Within OFR2, a thin film exposing the (100) face of Co2PtSi2 (ca. 13 Å thick, in the ordered crystal's own setting) is found to have a work function of 4.8 eV.
Within r²SCAN+SOC, the (010) face of orthorhombic BaCu2P4 (Fddd, No. 70) (10.0 Å thin film) is found to have a work function of 3.7 eV.
Within HSEsol, a thin film exposing the (10-10) face of Y2RhGa3 (film thickness ~14 Å, plane indexed on the ordered lattice, In replacing the outermost Ga atoms) is found to have a work function of 3.4 eV.
The (010) face of triclinic Au3GeSb (P-1, No. 2) (12.4 Å thin film) was studied in PBEsol+D3(BJ), where its work function equals 4.5 eV.
The (001) face of orthorhombic YNiIn2 (Cmcm, No. 63) (7.3 Å thin film) was studied in DFT (LDA), where its work function equals 4.2 eV.
Within DFT (r2SCAN), the (100) face of monoclinic V10Mo (C2/m, No. 12) (10.6 Å thin film) is found to have a work function of 3.6 eV.
Within DFT (r2SCAN), the (100) face of tetragonal CaRhSb2 (P4/nmm, No. 129) (8.6 Å thin film) is found to have a work function of 3.9 eV.
The (110) surface of rutile MoO2 (P42/mnm) (10.4 Å film) was studied in DFT-PBEsol, where its work function equals 5.3 eV. Experimentally, MoO2 (P21/c) has a work function of 5.9 eV (photoemission spectroscopy).
Within hybrid DFT (HSE06), the (010) face of orthorhombic GeSi3C3Sn (Amm2, No. 38) (10.3 Å thin film) (remark: doubtful) is found to have a work function of 4.9 eV.
The (110) surface of Sc3AuGa2 (P4/mmm) (7.2 Å film) was studied in rev-vdW-DF2, where its work function equals 4.1 eV.
The (100) face of orthorhombic Fe3Al2B2 (Cmmm, No. 65) (5.8 Å thin film) was studied in DFT (r2SCAN) (remark: doubtful: the cells may differ in a second way, such as a distortion that only some of them made, so their differences needn't come from the stated change), where its work function equals 4.2 eV.
The (001) surface of Ti5NbZn6 (Immm) (5.9 Å film) was studied in DFT-PBEsol, where its work function equals 3.9 eV.